We ran MACE-MPA-0 (machine-learned potential) on Mg<sub>2</sub>Zn<sub>4</sub>GeO<sub>8</sub> (I4/mmm) and found that its speed of sound (shear waves, polycrystal) is 3.488 km/s and its Debye characteristic temperature from elastic data is 527.9 K.

When Ta<sub>5</sub>VFeIr (Pmm2) is calculated with r²SCAN, the speed of sound (shear waves, polycrystal) is 2.737 km/s and the Debye characteristic temperature from elastic data is 360.8 K.

We ran MACE-MPA-0+D3(BJ) (machine-learned potential) on Y<sub>4</sub>AlGa<sub>3</sub>O<sub>12</sub> (P-1) and found that its speed of sound (shear waves, polycrystal) is 3.958 km/s and its Debye characteristic temperature from elastic data is 591.8 K.

We ran PET-MAD-S 1.6 (machine-learned potential) on BaRa2Al3Si3H3 (R3) and found that its speed of sound (shear waves, polycrystal) is 2.528 km/s and its Debye characteristic temperature from elastic data is 295.2 K.

We ran GGA-PBEsol on Ba4Li3AgCu4As8 (I-42m) and found that its speed of sound (shear waves, polycrystal) is 2.400 km/s and its Debye characteristic temperature from elastic data is 291.2 K.

We ran MACE-MPA-0 (machine-learned potential) on Pd<sub>9</sub>Sn<sub>2</sub>Pb (P-3m1) and found that its speed of sound (shear waves, polycrystal) is 2.157 km/s and its Debye characteristic temperature from elastic data is 280.4 K.

When Fe<sub>8</sub>GaSn<sub>5</sub>Ge<sub>2</sub> (I4/mmm) is calculated with MACE-MPA-0 (machine-learned potential), the speed of sound (shear waves, polycrystal) is 1.423 km/s and the Debye characteristic temperature from elastic data is 194.7 K.

When CaMgRu<sub>2</sub>O<sub>6</sub> (P312) is calculated with MACE-MPA-0 (machine-learned potential) (remark: not the ground state), the speed of sound (shear waves, polycrystal) is 2.914 km/s and the Debye characteristic temperature from elastic data is 419.3 K.